isolated neutral Si–Os atom pair, lowest electronic state found, classical scattering by the repulsive part of the potential, by centre-of-mass energy / scalar-relativistic Hartree-Fock (remark: not checked against measurements) / σ_m at 100 eV: 3.97 Å² / σ_m at 300 eV: 2.45 Å² / σ_m at 1000 eV: 1.28 Å² / σ_m at 3000 eV: 0.650 Å²
isolated neutral Ga–Cs atom pair, lowest electronic state found, classical scattering by the repulsive part of the potential, by centre-of-mass energy / scalar-relativistic r2SCAN (remark: not checked against measurements) / σ_m at 100 eV: 4.93 Å² / σ_m at 300 eV: 3.01 Å² / σ_m at 1000 eV: 1.67 Å² / σ_m at 3000 eV: 0.877 Å²
isolated neutral Fe–Lu atom pair, lowest electronic state found, classical scattering by the repulsive part of the potential, by centre-of-mass energy / scalar-relativistic r2SCAN (remark: not checked against measurements) / σ_m at 100 eV: 3.76 Å² / σ_m at 300 eV: 2.51 Å² / σ_m at 1000 eV: 1.49 Å² / σ_m at 3000 eV: 0.828 Å²
an isolated pair of neutral Ge and Tl atoms, lowest electronic state found, classical scattering by the repulsive part of the potential, by centre-of-mass energy / scalar-relativistic PBE0 (remark: not checked against measurements) / σ_m at 100 eV: 4.87 Å² / σ_m at 300 eV: 3.19 Å² / σ_m at 1000 eV: 1.81 Å² / σ_m at 3000 eV: 0.998 Å²
isolated neutral Nb–Au atom pair, lowest electronic state found, classical scattering by the repulsive part of the potential, by centre-of-mass energy / scalar-relativistic ωB97M-V (remark: not checked against measurements) / σ_m at 100 eV: 5.15 Å² / σ_m at 300 eV: 3.40 Å² / σ_m at 1000 eV: 2.01 Å² / σ_m at 3000 eV: 1.12 Å²
an isolated pair of neutral Co and Te atoms, lowest electronic state found, classical scattering by the repulsive part of the potential, by centre-of-mass energy / scalar-relativistic CCSD(T) (remark: not checked against measurements; less sure, as one determinant describes the pair poorly) / σ_m at 100 eV: 4.39 Å²
isolated neutral Co–Pb atom pair, lowest electronic state found, classical scattering by the repulsive part of the potential, by centre-of-mass energy / scalar-relativistic MP2 (remark: not checked against measurements; less sure, as one determinant describes the pair poorly; far from CCSD(T), as second order isn't enough) / σ_m at 100 eV: 4.74 Å² / σ_m at 300 eV: 3.03 Å²
isolated neutral Rh–Pb atom pair, lowest electronic state found, classical scattering by the repulsive part of the potential, by centre-of-mass energy / scalar-relativistic r2SCAN (remark: not checked against measurements) / σ_m at 100 eV: 5.70 Å² / σ_m at 300 eV: 3.74 Å² / σ_m at 1000 eV: 2.15 Å² / σ_m at 3000 eV: 1.21 Å²
free pair of neutral technetium atoms, lowest electronic state found, classical scattering by the repulsive part of the potential, by centre-of-mass energy / scalar-relativistic r2SCAN (remark: not checked against measurements) / σ_m at 100 eV: 4.35 Å² / σ_m at 300 eV: 2.96 Å² / σ_m at 1000 eV: 1.76 Å² / σ_m at 3000 eV: 0.942 Å²
isolated neutral Ga–Sr atom pair, lowest electronic state found, classical scattering by the repulsive part of the potential, by centre-of-mass energy / scalar-relativistic PBE0 (remark: not checked against measurements) / σ_m at 100 eV: 4.32 Å² / σ_m at 300 eV: 2.58 Å² / σ_m at 1000 eV: 1.41 Å² / σ_m at 3000 eV: 0.743 Å²
isolated neutral In–Os atom pair, lowest electronic state found, classical scattering by the repulsive part of the potential, by centre-of-mass energy / scalar-relativistic MP2 (remark: not checked against measurements; less sure, as one determinant describes the pair poorly) / σ_m at 100 eV: 5.53 Å² / σ_m at 300 eV: 3.61 Å²
isolated neutral Ti–Os atom pair, lowest electronic state found, classical scattering by the repulsive part of the potential, by centre-of-mass energy / scalar-relativistic r2SCAN (remark: not checked against measurements) / σ_m at 100 eV: 3.88 Å² / σ_m at 300 eV: 2.60 Å² / σ_m at 1000 eV: 1.51 Å² / σ_m at 3000 eV: 0.815 Å²
isolated neutral K–Tc atom pair, lowest electronic state found, classical scattering by the repulsive part of the potential, by centre-of-mass energy / scalar-relativistic CCSD(T) (remark: not checked against measurements; less sure, as one determinant describes the pair poorly) / σ_m at 100 eV: 3.99 Å² / σ_m at 300 eV: 2.43 Å² / σ_m at 1000 eV: 1.29 Å² / σ_m at 3000 eV: 0.631 Å²
isolated neutral Zr–Pb atom pair, lowest electronic state found, classical scattering by the repulsive part of the potential, by centre-of-mass energy / scalar-relativistic MP2 (remark: not checked against measurements; less sure, as one determinant describes the pair poorly) / σ_m at 100 eV: 5.75 Å² / σ_m at 300 eV: 3.65 Å² / σ_m at 1000 eV: 2.08 Å² / σ_m at 3000 eV: 1.15 Å²
isolated neutral Ca–Ni atom pair, lowest electronic state found, classical scattering by the repulsive part of the potential, by centre-of-mass energy / scalar-relativistic r2SCAN (remark: not checked against measurements) / σ_m at 100 eV: 2.99 Å² / σ_m at 300 eV: 1.83 Å² / σ_m at 1000 eV: 0.997 Å² / σ_m at 3000 eV: 0.494 Å²
an isolated pair of neutral Be and K atoms, lowest electronic state found, classical scattering by the repulsive part of the potential, by centre-of-mass energy / scalar-relativistic Hartree-Fock (remark: not checked against measurements) / σ_m at 100 eV: 2.05 Å² / σ_m at 300 eV: 0.930 Å² / σ_m at 1000 eV: 0.351 Å² / σ_m at 3000 eV: 0.123 Å²